Simulation summary

Zr2Mn4ZnN2 in I4mm, #107
functional: r²SCAN+rVV10
magnetic moment: 0.0 μB per atom

AgO in P21/c
functional: PBE
magnetic moment: 0.0 μB per atom